Computed values

* HfTaTiO6 (space group Imm2, #44): DFT (r2SCAN) formation energy -3.25 eV/atom
* ZrWGe2 (space group Immm, #71): PET-OMat-S (machine-learned potential) lowest optical phonon at the zone centre (negative if imaginary) -77.07 cm⁻¹
* Hf3MoN2 (space group Imm2, #44): DFT (LDA) density of states within about 0.2 eV of the Fermi level 0.518 states/eV per atom
* MnSe (space group P63/mmc): DFT (PBEsol) largest spin moment on one atom 3.847 μB
* ordered InP0.5As0.5 (space group P-4m2, #115): DFT (LDA) bulk modulus 65 GPa
* AgHF2 (space group R-3m): PBE+D4 lowest optical phonon at the zone centre (negative if imaginary) 107.7 cm⁻¹, mean electronic relative permittivity 2.373, long-wavelength refractive index (mean over directions) 1.540
* TaTi2C2Si (space group P-6m2, #187): DFT (PBEsol) computed band gap 0.00 eV
* Sr2ZrSnO6 (space group Fm-3m): rigid-ion Morse (force field) volume 13.9 Å³/atom
* alpha-Ga2O3 (space group R-3c), +1% biaxial strain in the (0001) plane: PET-OMat-S (machine-learned potential) lowest optical phonon at the zone centre (negative if imaginary) 136.1 cm⁻¹
* AgBiPCl, sheet, +1% biaxial strain in its plane: rSCAN (remark: doubtful) electron affinity 3.44 eV
* NiAs-type MoN (space group P63/mmc), +2.25% shear strain between [1-100] and [11-20]: DFT (PBE) density of states within about 0.2 eV of the Fermi level 0.469 states/eV per atom, mean Fermi velocity 7.027 10⁵ m/s
* hexagonal Ni2In, 3 GPa: DFT (PBEsol) (remark: doubtful: the average over energy may be far from the value at the Fermi level itself, and can even change the other way) density of states within about 0.2 eV of the Fermi level 0.666 states/eV per atom
* ordered Cd0.25Mg0.5Zn0.25O (space group Amm2, #38), (001)-plane biaxial strain: -1.2%: DFT (PBEsol) lattice constant a 3.291 Å, lattice constant b 7.793 Å, lattice constant c 8.309 Å, density 4.526 g/cm³, mean distance to the nearest neighbour 1.978 Å, shortest distance from Zn to its first shell of neighbours 1.987 Å
* AuCrTe2 (space group P-3m1): PET-OMat-S (machine-learned potential) volume 23.7 Å³/atom
* lithium metathioborate (LiBS2) (space group P3m1, #156), -1% axial strain in the [0001] direction: DFT (LDA) mean transverse strain 0.134 %
* Li12Sc4SO11 (space group Amm2, #38): r2SCAN+rVV10 formation energy -2.33 eV/atom
* ordered Ge0.125Si0.875 (space group I-42m, #121), lattice parameters set to SnSi7 values: DFT (PBEsol) hole mass (harmonic mean over directions) 0.184 m_e
* ilmenite-type MnNiO3 (space group R-3, #148), +1.5% axial strain in the [1-100] direction: PET-OMat-S (machine-learned potential) (remark: not the ground state) energy relative to the unstrained cell 1.615 meV/atom, uniaxial stress, positive in tension 3.510 GPa
* Al3PSb2 (space group Imm2, #44): DFT (PBEsol) volume 26.0 Å³/atom
* Ca3H2I4 (space group I4/mmm), at 1.5 GPa: rVV10 volume 35.0 Å³/atom
* ordered Ta0.25Nb0.75N (space group Pmm2, #25), (001)-plane biaxial strain: -1%: DFT (PBE) density of states within about 0.2 eV of the Fermi level 0.201 states/eV per atom, energy relative to the unstrained cell 4.438 meV/atom, mean in-plane stress, positive in tension -6.706 GPa
* ordered W0.75Mo0.25S3 (space group P4/mmm, #123): PET-MAD-S 1.6 (machine-learned potential) (remark: without LO-TO splitting) highest zone-center phonon 472 cm-1
* potassium tetrathioantimonate (K3SbS4) (space group R3c, #161): DFT (PBE) formation energy -0.89 eV/atom
* ScRuP (space group P-62m, #189), +2% (0001) biaxial strain, out-of-plane dimension fixed: DFT (PBE) mean distance to the nearest neighbour 2.564 Å, shortest distance from P to its first shell of neighbours 2.432 Å, longest distance from P to its first shell of neighbours 2.735 Å